Ba2Sc2(B2O5)(BO3)2 (P-1), ion: Pb2+ by r²SCAN with spin-orbit coupling, ΔSCF scaled to measurement → Pb²⁺ ¹S₀ → ³P₁ (A band) absorption energy 4.92 eV, E_em(Pb²⁺) 3.37 eV
ScBa2Cl7 (P21), ion: Pb2+ by r²SCAN with spin-orbit coupling, ΔSCF scaled to measurement → Pb²⁺ ¹S₀ → ³P₁ (A band) absorption energy 4.36 eV